Computed values

Task: estimate the r²SCAN result for a (100)-oriented film of NiPt₂Co (thickness ≈ 9 Å, indexed as {110} in the underlying tetragonal cell, Ru substituted for the outermost Pt).
Answer: net magnetic moment μ 1.31 μB/atom

Q: What does GGA-PBEsol give for Pt₈Cr₂V(001) surface (Immm, #71) (11.5 Å thick film)?
A: The net magnetic moment μ is 0.49 μB/atom.

Task: estimate the SOGGA result for GaRh₂V(100) surface (I4/mmm, #139) (7.8 Å thick film).
Answer: net magnetic moment μ 0.21 μB/atom

Task: estimate the MS0 result for VBa₂O₄ (I4/mmm, #139).
Answer: net magnetic moment μ 0.14 μB/atom

Q: What does DFT-LDA give for a (001) film of Pt5Ni4 (about 8 Å thick ({210} on the underlying cubic axes), with Ir for the outermost Ni)?
A: The net magnetic moment μ is 0.30 μB/atom.

Task: estimate the r²SCAN result for thortveitite-type Mn₂As₂O₇ (remark: not the ground state).
Answer: net magnetic moment μ 0.91 μB/atom

Task: estimate the GGA-PBEsol result for CoSi(100) surface (Pnma, #62) (7.9 Å thick film).
Answer: net magnetic moment μ 0.25 μB/atom

Task: estimate the DFT-LDA result for CrAs₂(100) surface (C2/m, #12) (15.3 Å thick film).
Answer: net magnetic moment μ 0.11 μB/atom

Q: What does HISS give for ReBaF₆ (R3̄m, #166)?
A: The net magnetic moment μ is 0.38 μB/atom.

Task: estimate the GGA-PBEsol result for Ni₃Pd₂Co₂(100) surface (Imm2, #44) (3.9 Å thick film).
Answer: net magnetic moment μ 1.01 μB/atom

Task: estimate the r²SCAN result for NiPt₅ (Pm, #6) (remark: doubtful).
Answer: net magnetic moment μ 0.33 μB/atom

Q: What does PBEsol+U+SOC give for NdH₂O₂Cl (P2₁/m, #11)?
A: The net magnetic moment μ is 0.49 μB/atom.

Task: estimate the r2SCAN+D3(BJ)-ATM result for VCsSe₂ (C2/c, #15).
Answer: net magnetic moment μ 0.50 μB/atom

Task: estimate the HSE result for Ga₃Co₄Hf₂ (C2/m, #12).
Answer: net magnetic moment μ 0.56 μB/atom

Q: What does GGA-PBEsol give for Cu₂Co (P6̄m2, #187)?
A: The net magnetic moment μ is 0.51 μB/atom.

Q: What does HSE give for Cu₂CoSc₃(010) surface (Cmmm, #65) (20.2 Å thick film)?
A: The net magnetic moment μ is 0.02 μB/atom.

Task: estimate the HSE12 result for Cu₂USr₂S₅(010) surface (C2/m, #12) (7.8 Å thick film).
Answer: net magnetic moment μ 0.20 μB/atom

Task: estimate the DFT-LDA result for GaPtCoMn(110) surface (F4̄3m, #216) (8.4 Å thick film).
Answer: net magnetic moment μ 1.14 μB/atom

Task: estimate the r²SCAN result for Co₅MnTi₄(110) surface (P4/mmm, #123) (8.3 Å thick film) (remark: doubtful).
Answer: net magnetic moment μ 0.61 μB/atom

Task: estimate the DFT-LDA result for ZrCo2P2 (I4/mmm).
Answer: net magnetic moment μ 0.15 μB/atom

Q: What does HSE06+D3(BJ) give for V₂TiSe₆ (C2/m, #12) (remark: doubtful: the cells may be in different spin or electronic states, so their differences needn't come from the stated change)?
A: The net magnetic moment μ is 0.26 μB/atom.

Q: What does GGA-PBEsol give for the (001) surface of MgTbNi (Cmcm) (3.9 Å film)?
A: The net magnetic moment μ is 1.99 μB/atom.

Task: estimate the r²SCAN result for Ni₈Ti(110) surface (I4/mmm, #139) (15.8 Å thick film).
Answer: net magnetic moment μ 0.38 μB/atom

Task: estimate the GGA-PBEsol result for ZrMn₂Ge₂(100) surface (I4/mmm, #139) (3.8 Å thick film) (remark: doubtful: this method may have relaxed the cell to another structure than the given one).
Answer: net magnetic moment μ 0.95 μB/atom

Q: What does r²SCAN give for a (101) film of Fe3Pt2Pd (about 10 Å thick ({301} on the underlying tetragonal axes), with Ag for the outermost Pt)?
A: The net magnetic moment μ is 1.73 μB/atom.

Task: estimate the DFT-LDA result for FeRu₂Nb(110) surface (P4/mmm, #123) (11.0 Å thick film).
Answer: net magnetic moment μ 0.91 μB/atom

Q: What does r2SCAN+rVV10 give for Rh₅Cr(010) surface (Cmmm, #65) (22.4 Å thick film)?
A: The net magnetic moment μ is 0.17 μB/atom.

Task: estimate the GGA-PBEsol result for H₂MnOCl₂(100) surface (Pnma, #62) (4.4 Å thick film).
Answer: net magnetic moment μ 0.83 μB/atom

Q: What does r²SCAN give for NiPdCo₂(112̄0) surface (P6̄m2, #187) (6.4 Å thick film)?
A: The net magnetic moment μ is 1.27 μB/atom.

Q: What does r²SCAN give for VRb₂Se₅(001) surface (C2, #5) (4.9 Å thick film) (remark: not the ground state)?
A: The net magnetic moment μ is 0.12 μB/atom.

Task: estimate the HSE06+D3(BJ) result for a sheet of Fe2Te (P-3m1) (1 layer).
Answer: net magnetic moment μ 1.98 μB/atom

Q: What does GGA-PBEsol give for a (101)-oriented film of PdCo₂Fe₂ (≈11-Å-thick layer with the outermost Co substituted by Ir, indices in the ordered crystal's lattice basis)?
A: The net magnetic moment μ is 1.71 μB/atom.